Calculated properties

According to r²SCAN, bcc Mo Σ5 (310)[001] symmetrical tilt grain boundary with Hf impurity (solute on the most highly compressed Mo site, 0.78 nm² of boundary per solute atom) (remark: this method missed its lab check) has an E_seg vs. substitutional solute in bulk Mo (E_seg < 0: segregation favored) of 0.11 eV.
At the r²SCAN level, Nb-segregated Mo(110)/TiN(001) coincidence interface (substitutional at the most loosely packed Mo site, 0.84 nm² per solute, 12:10 supercell matching, rotation 26.2°, in-plane strain in TiN of -1.9% and -4.1%) (remark: not checked against measurements; an idealized interface, with no sites tried inside the TiN) shows an E_seg vs. substitutional solute in bulk Mo (E_seg < 0: segregation favored) of -0.17 eV.